Calculated properties

gaseous NiCpF, name: (cyclopentadienyl)fluoronickel by binary-encounter-Bethe (BEB) theory on G0W0 levels//ωB97X-D3(BJ) (remark: not checked against measurements) → total EI cross section (70 eV) 15.0 Å², total EI cross section (100 eV) 15.3 Å², total EI cross section (200 eV) 13.2 Å², total EI cross section (500 eV) 8.47 Å², total EI cross section (1000 eV) 5.35 Å²
wurtzite ZnO in P63mc, no. 186, (V_O–Si_Zn) defect complex, net spin 1 μB at charge +3 and 0 μB at charge +2 by DD-r2SCAN (remark: one charge is never the lowest (negative U); the pair isn't bound at some charges; such values missed their lab check) → vertical emission energy for radiative capture of an electron by the defect in charge state +3 0.61 eV, vertical electron photoionization energy of the defect in charge state +2 2.73 eV, vertical luminescence energy for valence-band hole capture, initial defect charge +2 0.62 eV, vertical excitation energy from the VBM to the defect level, initial charge state +3 2.74 eV